Computed values

Ti4MoN5 (space group I4/m) was studied in r2SCAN, where its mass density equals 6.19 g/cm³, its formation energy ΔEcp relative to the most competing phases equals 47 meV atom⁻¹, its cohesion energy equals 6.45 eV per atom and its Fermi-level density of states equals 0.40 per eV per atom. Within r2SCAN, La2Gd2Si2O7S3 (space group I41/amd) (remark: the magnetic order is undecided) is found to have a magnetic moment of 0.0 Bohr magnetons per atom.